Computed values

Co50W50 (amorphous), melt-quenched, begun with parallel moments / DFT-PBEsol (remark: a learned potential made the glass) / minimum Co–Co nearest-neighbour separation: 2.16 Å / shortest Co–W distance: 2.25 Å / minimum W–W nearest-neighbour separation: 2.49 Å